HSE06 predicts that the (10-10) surface of Y3NiGa3Sn2 (#189) (film thickness 12.4 Å) has a workfunction of 3.4 eV. r2SCAN predicts that the (100) surface of Sr2As (I4/mmm) (4.8 Å film) has a workfunction of 2.2 eV. PBEsol predicts that the (100) surface of Ba2In (#62) (film thickness 11.7 Å) has a workfunction of 2.2 eV. PBEsol predicts that the (110) surface of MgScRhPd (F-43m) (6.7 Å film) has a workfunction of 4.1 eV. PBEsol predicts that the (111) surface of Ti6In2N (#225) (film thickness 19.1 Å) has a workfunction of 4.5 eV. r2SCAN predicts that the (11-20) surface of FeCo2Ni4 (R3m) (6.1 Å film) has a workfunction of 4.3 eV. r2SCAN gives the (100) surface of USi2 (#141) (film thickness 5.8 Å) a workfunction of 3.6 eV. When USi2 (phase not stated) is measured, the work function is 3 eV (thermionic emission). r2SCAN gives the (100) surface of La5InSe4 (#87) (film thickness 9.7 Å) a workfunction of 2.7 eV. PBEsol gives the (10-10) surface of NbAu2 (P6/mmm) (8.0 Å film) a workfunction of 5.3 eV. PBEsol gives the (100) surface of CeFe2P2 (I4/mmm) (5.7 Å film) a workfunction of 4.1 eV. LDA predicts that the (10-10) surface of Mo2CoNi2Si4 (#164) (film thickness 13.0 Å) has a workfunction of 5.0 eV. r2SCAN predicts that the (100) surface of ScRuCoP2 (I-4m2) (5.7 Å film) has a workfunction of 4.5 eV. PBEsol predicts that the (11-20) surface of SrMgAg2In2 (#164) (film thickness 9.4 Å) has a workfunction of 3.8 eV. LDA gives the (110) surface of Y4HfN5 (#87) (film thickness 21.3 Å) a workfunction of 1.3 eV. WC gives the (110) surface of CrMn2Si (#123) (film thickness 3.9 Å) (remark: doubtful) a workfunction of 4.7 eV. r2SCAN predicts that a (100) film of ZrCoBC (about 10 Å thick (on the ordered crystal's own axes)) has a workfunction of 4.4 eV.